CH2CH2I adsorbed on Mo(110) with an Cl precoverage of 8.9 nm⁻², cell cross-section 1.12 nm^2
functional: rev-vdW-DF2
remark: the layer rearranges into a higher form than its reference, and a lower one may exist
minimum adsorbate–surface C–Mo distance: 2.34 Å
longest C-H bond length in the adsorbate: 1.11 Å
r(C–C) within the adsorbate: 1.50 Å
C–I bond length in the adsorbate: 2.22 Å